Computed values

Formula	Functional	net magnetic moment μ [μ_B/atom]
β-MnSe	r2SCAN+rVV10	0.0